Computed values

Task: estimate the GGA-PBEsol result for Ta₄GaGe (I422).
Answer: atomic volume 16.5 Å3/atom

Task: estimate the GGA-PBEsol result for As4SiS8 (F-43m) (at 1 GPa).
Answer: atomic volume 21.0 Å3/atom

Q: What does r²SCAN give for Rh₂PtIn (P4/mmm)?
A: The atomic volume is 15.4 Å3/atom.

Task: estimate the CHGNet 0.3.0 (machine-learned potential) result for La₄AlGa₃ (Cm) (biaxially strained by -2% in the (001) plane) (remark: doubtful: it relaxed to a cell whose proportions differ from the given one's by over 8%).
Answer: atomic volume 28.1 Å3/atom

Task: estimate the r²SCAN result for PbHgS₂ (Pmc2₁).
Answer: atomic volume 29.9 Å3/atom

Task: estimate the HSE06 result for NaZr₂SbTe₂ (R-3m).
Answer: atomic volume 27.0 Å3/atom

Task: estimate the PET-OMAD-S (machine-learned potential) result for Hg5STe4 (Imm2).
Answer: atomic volume 32.5 Å3/atom

Task: estimate the GGA-PBEsol result for In₃Ga₃N₄Sb₂ (P3m1).
Answer: atomic volume 18.0 Å3/atom

Task: estimate the vdW-DF2 result for Hg3Sb2AsP3 (P31m).
Answer: atomic volume 33.8 Å3/atom

Task: estimate the LDA result for HfPtNiCu (Pmmm).
Answer: atomic volume 13.7 Å3/atom

Task: estimate the GGA-PBEsol result for InAl₃P₂Sb₂ (Cm) (biaxially strained by +1% in the (001) plane).
Answer: atomic volume 25.9 Å3/atom

Task: estimate the GFN1-xTB (tight binding) result for Ga₂Al₂As₂PSb (P2).
Answer: atomic volume 23.5 Å3/atom

Task: estimate the r²SCAN result for Zr3CoZn2 (P4/mmm) (remark: not the ground state; doubtful).
Answer: atomic volume 17.5 Å3/atom

Q: What does PET-OMat-S (machine-learned potential) give for Bi₂InSbSe₆ (Pm)?
A: The atomic volume is 30.5 Å3/atom.

Task: estimate the GGA-PBEsol result for Ag₂AuSF₂ (C2/c).
Answer: atomic volume 16.4 Å3/atom

Task: estimate the GGA-PBEsol result for Ba₂SrP₂O₆ (C2/m).
Answer: atomic volume 15.5 Å3/atom